Simulation summary

Formula; Space group; Method; Mean atomic volume [Å3/atom]
monoclinic Ba₂Ca₂SiGeS₈; #6; r²SCAN+D3(BJ)-ATM; 24.8